Relaxed structures from a DFT study of the recoil ejection of HF from the surface of initially bare Ge(100), with buckled dimers (p(2×2)), then modified (added HF: 6.3 per nm²)

They can include metastable forms, forms that only their symmetry keeps from distorting, and reference structures, such as a clean host or a free molecule. Many lattices were held, and may come from another functional. Learned potentials proposed many of the starting structures, and made any amorphous part.

A slab (8 F, 56 Ge and 24 H atoms), relaxed in r2SCAN with the first 32 atoms held:
88
Lattice="11.3135 0 0 0 11.3135 0 0 0 26.5" pbc="T T F"
H 3.683 0.842 2.007
H 9.322 0.855 2
H 4.815 1.974 2.007
H 10.459 1.992 2
H 0.855 3.665 2
H 6.498 3.683 2.007
H 1.992 4.802 2
H 7.63 4.815 2.007
H 3.665 6.511 2
H 9.34 6.498 2.007
H 4.802 7.649 2
H 10.472 7.63 2.007
H 0.842 9.34 2.007
H 6.511 9.322 2
H 1.974 10.472 2.007
H 7.649 10.459 2
Ge 2.828 0 2.938
Ge 8.485 0 2.938
Ge 0 2.828 2.938
Ge 5.657 2.828 2.938
Ge 2.828 5.657 2.938
Ge 8.485 5.657 2.938
Ge 0 8.485 2.938
Ge 5.657 8.485 2.938
Ge 1.414 1.414 4.353
Ge 7.071 1.414 4.353
Ge 4.243 4.243 4.353
Ge 9.899 4.243 4.353
Ge 1.414 7.071 4.353
Ge 7.071 7.071 4.353
Ge 4.243 9.899 4.353
Ge 9.899 9.899 4.353
Ge 11.291 0.023 5.773
Ge 2.813 2.836 5.768
Ge 8.505 2.808 5.771
Ge 0.018 5.652 5.756
Ge 5.631 5.681 5.776
Ge 2.854 8.457 5.776
Ge 8.48 8.499 5.766
Ge 5.656 11.304 5.757
Ge 4.229 1.4 7.142
Ge 7.068 4.241 7.11
Ge 9.93 7.086 7.132
Ge 1.415 9.897 7.112
Ge 1.422 4.26 7.22
Ge 7.051 9.895 7.205
Ge 9.9 1.42 7.276
Ge 4.229 7.061 7.295
Ge 5.646 2.835 8.497
Ge 8.503 5.655 8.472
Ge 0.044 8.502 8.54
Ge 2.798 11.287 8.533
Ge 0.01 2.892 8.696
Ge 2.798 5.625 8.747
Ge 5.671 8.508 8.706
Ge 8.423 11.309 8.673
Ge 1.527 1.462 10.011
Ge 6.99 1.482 10.029
Ge 9.831 4.333 10.047
Ge 7.163 7.022 10.001
Ge 9.843 9.784 9.976
Ge 4.279 4.141 10.075
Ge 1.293 7.066 10.1
Ge 4.233 10.013 10.059
Ge 6.251 5.081 11.169
Ge 0.058 11.234 11.173
Ge 8.005 3.304 11.291
Ge 8.981 7.942 11.339
Ge 2.986 8.332 11.335
Ge 5.16 0.544 11.352
Ge 3.383 2.289 11.388
Ge 10.735 6.176 11.385
F 4.335 7.125 11.383
F 1.185 10.109 11.994
F 2.317 5.217 12.281
F 10.554 0.702 12.529
H 5.566 0.132 12.779
H 2.977 2.626 12.828
H 8.331 2.977 12.758
H 11.056 5.811 12.84
H 8.561 8.387 12.753
F 6.041 5.451 12.956
F 2.839 8.454 13.075
H 2.508 5.511 13.187
H 5.441 6.471 13.763
F 4.99 7.061 14.399
F 2.838 5.956 14.549
H 3.653 6.497 14.524
